PBEsol predicts that K2TaNbO6 [Pm] ((001)-plane biaxial strain: -0.75%) has a maximum first-shell K–neighbour separation r_max of 2.921 Å and a strain perpendicular to the (001) plane of 0.814 %.
PBEsol predicts that KBiHf2O6 [Pmm2] (at 5 GPa) has a maximum first-shell K–neighbour separation r_max of 3.510 Å and a ΔV/V of -3.100 %.